| Compound | Space group | Theory | Calculated largest E$_{g}$ near the Fermi energy [eV] | Calculated energy separation between the highest filled and lowest empty states [eV] |
|---|---|---|---|---|
| Mg$_{6}$MnO$_{8}$ | No. 225 | DFT-PBEsol | 2.236 | 2.236 |
| In5Ga2P4As3 | Cm | DFT-r2SCAN | 0.704 | 0.704 |